First-principles data

SrCaMgSbAs in Cmc2_1 by r2SCAN+rVV10 -> field gradient Vzz (Sb) -11.2 ×10²¹ V/m², field gradient's asymmetry (Sb) 0.92, quadrupole coupling size (Sb) 148 MHz, highest NQR line (Sb) 39.5 MHz, field gradient Vzz (As) -5.58 ×10²¹ V/m², field gradient's asymmetry (As) 0.42
CaLaCoNbO6 in Pc by r2SCAN+U -> field gradient Vzz (Nb) -1.31 ×10²¹ V/m², field gradient's asymmetry (Nb) 0.81, quadrupole coupling size (Nb) 10.1 MHz, highest NQR line (Nb) 1.59 MHz
YIn2AlS6 in C2/c by r2SCAN+rVV10 -> field gradient Vzz (Al) -2.01 ×10²¹ V/m², field gradient's asymmetry (Al) 0.55, quadrupole coupling size (Al) 7.14 MHz, highest NQR line (Al) 2.04 MHz
Hf3Pt12Cu in P4/mmm by r2SCAN -> mean Bader charge (Hf) 2.00 e, mean Bader charge (Pt) -0.54 e, mean Bader charge (Cu) 0.45 e
C6H10Ba2O12S2 in P2_1/m by r2SCAN+rVV10 -> field gradient Vzz (Ba) 6.21 ×10²¹ V/m², field gradient's asymmetry (Ba) 0.55, quadrupole coupling size (Ba) 35.4 MHz, highest NQR line (Ba) 18.6 MHz, field gradient Vzz (S) -2.32 ×10²¹ V/m², field gradient's asymmetry (S) 0.41
PtSbTe4 in P2/m by r2SCAN+rVV10 -> states at the Fermi level 0.38 per eV per atom
PtGeSi in P2_1/c by HSE06 -> calculated band gap 0.0 eV
EuRhSiN in P4/nmm by r2SCAN+U -> mean spins with what they induce (Eu) 6.98 μB
MgSb3 in Cmcm by r2SCAN+rVV10 -> unscreened plasma energy of free electrons 4.34 eV, least unscreened plasma energy over polarisations 2.78 eV, lowest plasmon 14.93 eV, plasmonic quality −ε1/ε2 at 633 nm 0.35, sunlight absorbed by an opaque piece 37 %, daylight through a 10 nm film 19 %
MgZn2-type ErRe2 by r2SCAN -> resistivity times mean free path along worst axis 14.7 ×10⁻¹⁶ Ω m²
Ba2Pd3Sn4Ge in P-4m2 by r2SCAN -> density 7.59 g/cm³
MnVTe4 in P2/m by r2SCAN+rVV10 -> elastic constant (C11) 39.7 GPa, elastic constant (C12) 23.8 GPa, elastic constant (C13) 23.8 GPa, elastic constant (C22) 77.6 GPa, elastic constant (C23) 25.3 GPa, elastic constant (C33) 80.6 GPa
LaScMgGe2 in I-4m2 by r2SCAN -> field gradient Vzz (Ge) -9.92 ×10²¹ V/m², field gradient's asymmetry (Ge) 0.88, quadrupole coupling size (Ge) 47.0 MHz, highest NQR line (Ge) 7.32 MHz
cubic double perovskite Sr2GaTaO6 by r2SCAN -> electrons per atom (filled shells, O 2p) 5.1, band centre from the valence band top (filled shells, O 2p) -2.15 eV
NaAgF6 in R-3 by r2SCAN -> elastic constant (C15) 6.6 GPa
WNiB in Pnma by r2SCAN -> interband ε2 (0.5 eV) 55, interband ε2 (0.75 eV) 35, interband ε2 (1 eV) 23, interband ε2 (1.25 eV) 26, interband ε2 (1.5 eV) 29, interband ε2 (2 eV) 28
Rb2Cd3Cl8 in C2/m by r2SCAN + spin-orbit coupling -> r2SCAN gap with the coupling 4.33 eV
Y4GaTe2Se in P2/m by r2SCAN+rVV10 -> electrons per atom (filled shells, Y 4d) 2.1, band centre from the Fermi level (filled shells, Y 4d) -2.94 eV, electrons per atom (filled shells, Ga 4s) 1.2, band centre from the Fermi level (filled shells, Ga 4s) -6.14 eV, electrons per atom (filled shells, Ga 4p) 2.6, band centre from the Fermi level (filled shells, Ga 4p) -1.25 eV
Sr2Zn5Si3 in P4mm by r2SCAN -> formation energy -0.4 eV/atom
TiRh5 in Cmmm by r2SCAN -> plasma frequency 5.15 eV, rms Fermi velocity 3.62 ×10⁵ m/s, resistivity times mean free path 7.60 ×10⁻¹⁶ Ω m², lowest plasma frequency 4.05 eV, highest plasma frequency 5.73 eV, resistivity times mean free path along best axis 6.42 ×10⁻¹⁶ Ω m²
CeCo2P2 in I4/mmm by r2SCAN -> electrons per atom (filled shells, Ce 5d) 2.6, electrons per atom (filled shells, Ce 4f) 1.1, band centre from the Fermi level (filled shells, Ce 4f) -0.79 eV, electrons per atom (filled shells, Co 3d) 7.9, band centre from the Fermi level (filled shells, Co 3d) -2.31 eV, electrons per atom (filled shells, P 3p) 3.5
La4PdPTe2 in P2/m by r2SCAN+rVV10 -> wavelength (dip in reflectance) 420 nm, reflectance (dip in reflectance) 29 %
NpRh3Zn2 in P-3m1 by r2SCAN -> unscreened plasma energy of free electrons 3.62 eV, least unscreened plasma energy over polarisations 3.56 eV, lowest plasmon 15.02 eV, sunlight absorbed by an opaque piece 43 %, daylight through a 10 nm film 18 %, width of hyperbolic range 0.00 eV
Fe2NiZnN in Cmmm by r2SCAN -> volume 11 Å³/atom